Simulation summary

Compound & Symmetry & Functional & Remark & Mixing enthalpy with respect to Imm2 PbGe$_2$ and Imm2 SiGe$_2$ [meV/atom] \\
\hline
triclinic Pb$_3$SiGe$_8$ & P1, no. 1 & LDA & doubtful: it includes the strain energy of another functional's geometry & 16.33 \\